{"compound": "trigonal HgSeSi", "space_group": "P3m1", "system": "under 1 GPa pressure", "method": "DFT (PBEsol)", "DOS within ~0.2 eV of E_F [states/eV per atom]": 0.299, "mean Fermi speed [10⁵ m/s]": 8.350}
{"compound": "orthorhombic CuGa2Zn", "space_group": "Cmcm", "system": "(010)-plane biaxial strain: -3%", "method": "HSE06 hybrid DFT", "DOS within ~0.2 eV of E_F [states/eV per atom]": 0.241, "strain-induced change in total energy [meV/atom]": 11.34, "mean in-plane stress σ_∥ (positive = tensile) [GPa]": -3.888}
{"compound": "trigonal Hf2S5TaTe", "space_group": "P3m1", "system": "(0001)-plane biaxial strain: +1.6%", "method": "optB86b-vdW", "DOS within ~0.2 eV of E_F [states/eV per atom]": 0.393}
{"compound": "trigonal F6Li2Mo", "space_group": "P312", "method": "rSCAN", "DOS within ~0.2 eV of E_F [states/eV per atom]": 0.723, "spin polarization near the Fermi level [%]": 100, "maximum site-projected spin moment [μB]": 1.717}
{"compound": "hexagonal GeZr5", "space_group": "P-62m", "method": "DFT-LDA", "DOS within ~0.2 eV of E_F [states/eV per atom]": 1.000}
{"compound": "YPt4Ag", "space_group": "F-43m", "system": "on the lattice of CaPt4Ag", "method": "PBEsol+U", "DOS within ~0.2 eV of E_F [states/eV per atom]": 0.687}
{"compound": "tetragonal LaLi2Si2", "space_group": "P4/mmm", "method": "r2SCAN meta-GGA", "DOS within ~0.2 eV of E_F [states/eV per atom]": 0.500}
{"compound": "rhombohedral AlNiO6Sc2", "space_group": "R3", "method": "optB88-vdW", "DOS within ~0.2 eV of E_F [states/eV per atom]": 0.424, "spin polarization near the Fermi level [%]": 100, "maximum site-projected spin moment [μB]": 0.754}
{"compound": "rhombohedral Co5Cu3", "space_group": "R-3m", "system": "(0001)-plane biaxial strain: +2.25%", "method": "r2SCAN meta-GGA", "DOS within ~0.2 eV of E_F [states/eV per atom]": 0.706, "spin polarization near the Fermi level [%]": -58.86, "maximum site-projected spin moment [μB]": 1.936}
{"compound": "Zr3Se2Te4", "space_group": "P-3m1", "system": "-0.75% biaxial strain in the (0001) plane", "method": "r2SCAN+D3(BJ)", "DOS within ~0.2 eV of E_F [states/eV per atom]": 0.250, "strain-induced change in total energy [meV/atom]": 1.087, "mean in-plane stress σ_∥ (positive = tensile) [GPa]": -0.708}
{"compound": "CsCl-type AlIr", "system": "under 4 GPa pressure", "method": "WC", "DOS within ~0.2 eV of E_F [states/eV per atom]": 0.299, "mean Fermi speed [10⁵ m/s]": 4.213}
{"compound": "rhombohedral Pb2Se3", "space_group": "R-3m", "method": "DFT-LDA", "DOS within ~0.2 eV of E_F [states/eV per atom]": 0.530}